Calculated properties

According to SevenNet-l3i5 (machine-learned potential), Sn2CO (R-3m) has a bulk modulus of 111 GPa.